First-principles data

HSE06 predicts that the tin vanadium oxide Sn5V6O24 in P1 has a calculated energy gap of 3.37 eV.
HSE06+D3 gives the silver iodide AgI in P4/nmm an enthalpy of formation of -0.26 eV atom⁻¹. Experiment gives AgI (phase not stated) a formation enthalpy of -61.84 kJ/mol (298 K).
r2SCAN gives the vanadium oxide V3O in C2/m a net spin moment of 0.00 Bohr magnetons per atom.
r2SCAN gives a (011) slab of manganese iron silicide Mn3Fe9Si4 in Amm2 a specific surface energy of 1.92 J m⁻².
r2SCAN+rVV10 gives Mg4Pd5Sb4 in P-4m2 an enthalpy of formation of -0.63 eV atom⁻¹.
r2SCAN gives Cs6K6Ge8Ta6Si4O45 in C2 an enthalpy of formation of -2.47 eV atom⁻¹.
r2SCAN+rVV10 gives NaBa2La5Zn16Al8 in Pmmm a cell volume per atom of 21.6 A^3/atom.
r2SCAN gives the lithium tantalum oxide LiTaO2 in R-3m a D_calc of 9.53 g/cm³, a formation energy ΔEcp relative to the most competing phases of 28 meV atom⁻¹ and an energy of cohesion of 6.34 eV atom⁻¹.
r2SCAN gives the barium scandium oxide Ba3Sc2O6 in R-3c a rigidity modulus of 50 GPa and an E of 129 GPa.
r2SCAN gives a (01-12) slab of nickel rhodium oxide NiRhO3 in R3c (slab: large) an E_ads of H2O (r2SCAN) of -1.33 eV, an E_ads of NH3 (r2SCAN) of -1.78 eV and a r2SCAN adsorption energy difference (H2O minus NH3) of 0.45 eV.
r2SCAN predicts that the silver magnesium indium oxide AgMg2InO4 in P-3m1 has a bulk modulus of 128 GPa.
r2SCAN gives the yttrium iridium oxide YIr2O6 in C2/m a calculated energy gap of 0.00 eV.
r2SCAN gives Zn3(AsO4)2 in P21/c an enthalpy of formation of -1.52 eV atom⁻¹.
r2SCAN+rVV10 predicts that 4H-InAs in P63mc has a rigidity modulus of 28 GPa and an E of 73 GPa. When InAs (F-43m) is measured, the shear modulus is 28 GPa and the Young's modulus is 74 GPa.
r2SCAN gives the bismuth aluminum tungsten oxide BiAlWO6 in P3 an enthalpy of formation of -2.33 eV atom⁻¹.
LDA predicts that Sr15LaBiCr15O64 in P-4 (compare: mixture) has a LDA equilibrium volume of 13.14 A^3/atom and a LDA formation energy of -2.631 eV atom⁻¹.
r2SCAN+rVV10 predicts that the (101) surface of TlAg3F6 in P21/c has an ionization energy (IE) calculated with a semilocal XC functional of 6.59 eV and a χ (semilocal DFT) of 6.17 eV.
DD-r2SCANH with spin-orbit coupling gives Li9Cu7Te8 in F-43m a calculated energy gap of 1.97 eV.
r2SCAN predicts that an intermetallic Sc2ZrRe3Os2(02-21) slab in R-3m has a work function of 3.03 eV.
r2SCAN gives an intermetallic Ni6OsZn(100) slab in Fm-3m a specific surface energy of 2.50 J m⁻².
r2SCAN+rVV10 predicts that an As2O5(110) slab in C2/c has a specific surface energy of 0.53 J m⁻².
r2SCAN predicts that intermetallic YNi4Zn in Cmmm has an enthalpy of formation of -0.35 eV atom⁻¹.
r2SCAN predicts that K3SrCaY3Mn4O16 in P21 has a maximum atomic magnetic moment μ_max of 2.35 μB, a saturation magnetisation μ_0M_s of 0.00 T and a FM stabilisation energy against the most favourable competing order of -1.5 meV per magnetic atom.
r2SCAN+U predicts that the calcium manganese tin oxide Ca33Mn4SnO38 in R3 has a cell volume per atom of 13.5 A^3/atom.